At the RPBE//r2SCAN+rVV10 level, initially clean monoclinic HfO2(-111) with 1.5 O per nm² each replaced by 2 Cl (lateral cell area of 1.31 nm²) shows a shift of the vacuum level from the unmodified surface, relative to the potential deep in the slab of 0.62 eV.
At the HSE06//r2SCAN+rVV10 level, AlN(10-10) (initially clean) + 1.1 HBr(ads) per nm² (lateral cell area of 0.93 nm²) shows a shift of the vacuum level from the unmodified surface, relative to the potential deep in the slab of 0.64 eV.
According to rev-vdW-DF2//r2SCAN+rVV10, hydroxylated anatase TiO2 (001) (4.7 terminal OH nm⁻²) loaded with 6.2 HCl nm⁻² (lateral cell area of 1.28 nm²) has a shift of the vacuum level from the unmodified surface, relative to the potential deep in the slab of 0.19 eV.
According to r2SCAN+rVV10, NH2/NH-terminated a-Si3N4 with 5.2 HCl/nm² adsorbed (rearranged structure) (lateral cell area of 1.16 nm²) (remark: a rebuilt layer, which a real surface needn't reach; one patch of a glass that a learned potential made) has a shift of the vacuum level from the unmodified surface, relative to the potential deep in the slab of 0.67 eV.
According to rev-vdW-DF2//r2SCAN+rVV10, initially bare Ge(100), with buckled dimers (p(2×2)), after adsorbing 7.8 H per nm² (1.28 nm² cell) (remark: a rebuilt layer, which a real surface needn't reach; r2SCAN+rVV10 missed its lab check on level shifts) has a shift of the vacuum level from the unmodified surface, relative to the potential deep in the slab of -0.07 eV.
At the RPBE//r2SCAN+rVV10 level, initially bare Si(100), with buckled dimers (p(2×2)), after adsorbing 8.5 H per nm² (1.18 nm² cell) (remark: a rebuilt layer, which a real surface needn't reach; r2SCAN+rVV10 missed its lab check on level shifts) shows a shift of the vacuum level from the unmodified surface, relative to the potential deep in the slab of -0.32 eV.
According to RPBE//r2SCAN+rVV10, a reconstruction of the F-bearing fluorinated (10-10) face of hexagonal wurtzite ZnO, with 1.5 O removed per nm² and 2 F put in place of each (lateral cell area of 1.34 nm²) (remark: a rebuilt layer, which a real surface needn't reach) has a shift of the vacuum level from the unmodified surface, relative to the potential deep in the slab of 0.26 eV.
At the RPBE//r2SCAN+rVV10 level, initially clean amorphous Al2O3 with 2.7 O atoms per nm² each replaced by 2 Cl (lateral cell area of 1.11 nm²) (remark: a rebuilt layer, which a real surface needn't reach; one patch of a glass that a learned potential made) shows a shift of the vacuum level from the unmodified surface, relative to the potential deep in the slab of 0.75 eV.
According to rev-vdW-DF2//r2SCAN+rVV10, initially bare amorphous InGaZnO4, after adsorbing 5.2 H per nm² (1.16 nm² cell) (remark: a rebuilt layer, which a real surface needn't reach; one patch of a glass that a learned potential made) has a shift of the vacuum level from the unmodified surface, relative to the potential deep in the slab of -0.98 eV.
According to r2SCAN+rVV10, initially bare bixbyite In2O3(111), after replacing 5.1 O per nm² by S (1.78 nm² cell) has a shift of the vacuum level from the unmodified surface, relative to the potential deep in the slab of 0.81 eV.
According to r2SCAN+rVV10, monolayer MoS2, after adsorbing 2.9 H per nm² (1.40 nm² cell) has a shift of the vacuum level from the unmodified surface, relative to the potential deep in the slab of -0.13 eV.
According to r2SCAN+rVV10, initially clean m-ZrO2(-111) with an adsorbed HCl density of 1.5 × 10¹⁴ cm⁻² (lateral cell area of 1.33 nm²) has a shift of the vacuum level from the unmodified surface, relative to the potential deep in the slab of 0.14 eV.
According to r2SCAN+rVV10, a rearranged form of amorphous SiO2 with F, after adsorbing 1.4 HF per nm² (1.45 nm² cell) (remark: a rebuilt layer, which a real surface needn't reach; one patch of a glass that a learned potential made) has a shift of the vacuum level from the unmodified surface, relative to the potential deep in the slab of -0.06 eV.
At the HSE06//r2SCAN+rVV10 level, initially bare Si0.5Ge0.5(100), with buckled dimers (p(2×2)), after adsorbing 9.8 Br per nm² (lateral cell area of 1.23 nm²) (remark: a rebuilt layer, which a real surface needn't reach; one random arrangement of the alloy; r2SCAN+rVV10 missed its lab check on level shifts) shows a shift of the vacuum level from the unmodified surface, relative to the potential deep in the slab of 0.22 eV.